DFT results

Ba₃In₂As₂P₂ (C2)
functional: DFT-LDA
remark: doubtful: it includes the strain energy of another functional's geometry
E_form: -0.83 eV per atom